DFT results

Formula  Space group  System  Method  Remark  Result
Al5GaAs2Sb4  C2  neutral Sb vacancy (next to 3 Al and 1 Ga), 36-atom cell  r2SCAN0  -  largest spin moment on one atom 0.115 μB
(111)-oriented MoIr3 surface  Pm-3m, cubic  4.4 Å film  LDA (VWN)  -  calculated band gap 0.00 eV
(110)-oriented Cs2BrI surface  P4/mmm, tetragonal  9.3 Å film  PBEsol  -  ionization potential 5.09 eV
ScAlN2  C2/m, monoclinic  S atom occupying a N lattice site (S(N)) (next to 3 Al and 3 Sc), 1 in 24  optB86b-vdW  -  calculated widest gap near the Fermi level 0.813 eV; calculated gap between filled and empty levels 0.000 eV
ScAl3N4  Pm-3m, cubic  neutral N vacancy (V(N)) (next to 4 Al and 2 Sc), 32-atom cell  r2SCAN+D3(BJ)-ATM  -  net spin moment of the cell 1 μB; largest spin moment on one atom 0.079 μB
(100)-oriented HfGeO4 surface  Cmmm, orthorhombic  6.5 Å film  PBE  -  calculated band gap 1.63 eV
Ta2O5  Cmmm, orthorhombic  Ti atom occupying a Ta lattice site (Ti(Ta)), under +0.8% of biaxial strain in the (001) plane, 1 in 12  optB88-vdW  doubtful: it includes the strain energy of another functional's geometry  substitution energy 1.82 eV
(11-20)-oriented Si2CGe surface  R3m, rhombohedral  8.4 Å film  revPBE  -  work function 4.21 eV